First-principles data

| Crystal | Symmetry | Case | Theory | Remark | ¹⁷⁷Hf principal hyperfine coupling constant (smallest in magnitude) [MHz] | ¹⁷⁷Hf principal hyperfine coupling constant (middle by magnitude) [MHz] | ¹⁷⁷Hf principal hyperfine coupling constant (largest in magnitude) [MHz] |
|---|---|---|---|---|---|---|---|
| monoclinic HfO$_{2}$ | - | F–H defect pair ($\mathrm{F_{i}}$–$\mathrm{H_{i}}$), charge -1, spin 1/2, about C1 symmetry, nucleus: Hf with 7 O at 2.04 to 2.25 Å, 5.67 Å from the atom with the most spin | HSE06 hybrid DFT | hardly checked against measurements for such a metal; this charge is never the stable one; the orbital term is left out, and may be large; the isotropic part lacks core polarization | 14.6 | 15.5 | 15.8 |
| ZrHfO$_{4}$ | No. 7 | Al substitutional on Hf (AlHf), polar orthorhombic phase, Hf and Zr in alternate (001) planes, charge 0, spin 1/2, about C1 symmetry, nucleus: Hf with 7 O at 2.01 to 2.44 Å, 2.44 Å from the atom with the most spin | HSE06 hybrid DFT | a lower, rearranged state exists; the isotropic part lacks core polarization | -9.68 | -10.2 | -10.8 |
| zircon-type HfSiO$_{4}$ | - | P substitutional on Si (PSi), charge 0, spin 1/2, about C2 symmetry, nucleus: Hf with 8 O at 2.11 to 2.28 Å, 3.72 Å from the atom with the most spin, mean of 2 alike | HSE06 hybrid DFT | this charge is never the stable one; the isotropic part lacks core polarization | 4.77 | 4.91 | 5.82 |